Simulation summary

According to GGA-PBEsol, the (0001) face of Ba₃Pd₂ (space group P6₃/mmc) has a work function of 2.00 eV.

According to r²SCAN, the (105) surface of CaRh2Ga2 (space group I4/mmm) has a work function of 3.75 eV.

At the r²SCAN+rVV10 level, the (0001) face of Er₂RhAs₂ (space group P6₃/mmc) shows a work function of 4.29 eV.

According to r²SCAN+rVV10, the (112) face of WCoP (space group Pnma) (NSP calculation) has a work function of 4.92 eV.

According to r²SCAN, the (10-2) face of Ta₂FeOsAl₂ (space group P2₁/m) has a work function of 4.54 eV.

According to GGA-PBEsol, the (010) face of La₂Ni₂Si (space group Cmcm) (NSP calculation) has a work function of 2.42 eV.

At the GGA-PBEsol level, the (0001) face of Ta₂CdC (space group R-3m) shows a work function of 4.46 eV.

At the r²SCAN+rVV10 level, the (0001) face of TiTa₃S₆ (space group P6₃22) shows a work function of 3.09 eV.